DFT results

* platinum ditelluride in Fd-3m: PBEsol bulk modulus K 32 GPa
* HfBa<sub>2</sub>Se<sub>4</sub> in I4/mmm: PET-OMAD-S+D3(BJ) (machine-learned potential) bulk modulus K 57 GPa
* N<sub>4</sub>I<sub>3</sub>BrCl<sub>4</sub> in P-1: rVV10 bulk modulus K 9 GPa
* chromium diphosphide in P-6m2: PBEsol bulk modulus K 149 GPa
* SrBa<sub>7</sub>O<sub>8</sub> in P-6m2: PET-OMAD-S (machine-learned potential) bulk modulus K 72 GPa
* RhAl3 in Cmcm: HSE06 bulk modulus K 140 GPa
* CuPdHfSi<sub>2</sub> in I-4m2: PBEsol bulk modulus K 174 GPa
* MgCaSe<sub>2</sub> in P4/mmm: PBEsol bulk modulus K 57 GPa
* Al<sub>3</sub>Cu in Pm-3n: PET-OMAD-S (machine-learned potential) bulk modulus K 86 GPa
* Mg<sub>4</sub>Cd<sub>2</sub>SOTe<sub>4</sub> in C2: SevenNet-0+D3(BJ) (machine-learned potential) bulk modulus K 45 GPa
* Mg2Hg4TeSSe4 in C2/m, monoclinic: PET-MAD-S 1.6 (machine-learned potential) bulk modulus K 58 GPa
* RuTiAs in P-62m: PBEsol bulk modulus K 213 GPa
* Zn<sub>2</sub>CdBeTe<sub>4</sub> in P-4m2: PET-OMat-S (machine-learned potential) bulk modulus K 43 GPa
* BaPdAgGa in R3m: HSE06 bulk modulus K 48 GPa
* SnMgPb<sub>3</sub>Te<sub>5</sub> in R3m: r2SCAN bulk modulus K 44 GPa
* Sr3STe2 in P-3m1: PET-OMat-S (machine-learned potential) bulk modulus K 36 GPa
* Pd<sub>3</sub>La<sub>2</sub> in Immm: PBEsol bulk modulus K 97 GPa
* Ba<sub>2</sub>BN<sub>2</sub>H in R-3m: PET-MAD-S 1.6 (machine-learned potential) bulk modulus K 32 GPa
* lithium tetrabromozincate in I-4: SevenNet-l3i5 (machine-learned potential) bulk modulus K 10 GPa
* NiV<sub>2</sub>Si in P4/mmm: SevenNet-l3i5 (machine-learned potential) (remark: doubtful: the cell is unstable against strain in DFT) bulk modulus K 202 GPa
* CaTiIrIn in F-43m: PET-OMat-S (machine-learned potential) bulk modulus K 110 GPa
* GaNi<sub>2</sub>Ta in P4/mmm: PBEsol bulk modulus K 205 GPa
* vacancy-ordered double perovskite Cs2ZrBr6 in Fm-3m: PBEsol bulk modulus K 11 GPa
* HfTi3Si2C6 in P3m1: PET-MAD-S 1.6+D3(BJ) (machine-learned potential) bulk modulus K 169 GPa
* Pt<sub>6</sub>NbTa<sub>2</sub>Mg<sub>3</sub> in Cmmm: PBEsol bulk modulus K 179 GPa
* CuLi<sub>4</sub>NCl<sub>2</sub> in Immm: PBEsol bulk modulus K 41 GPa
* Hf<sub>2</sub>Na<sub>2</sub>O<sub>5</sub> in C2/m: PBEsol bulk modulus K 46 GPa
* ScLuO<sub>2</sub>S in P4mm: PET-OMat-S (machine-learned potential) bulk modulus K 100 GPa
* TiZr<sub>2</sub>VN<sub>4</sub> in Cmmm: PBEsol bulk modulus K 267 GPa
* HfTiSi2S8 in I-4m2: PBEsol bulk modulus K 92 GPa
* Pb<sub>2</sub>FeLiO<sub>6</sub> in R3: PBEsol bulk modulus K 75 GPa
* Ge4SSe2Te in P4/mmm: PBEsol bulk modulus K 64 GPa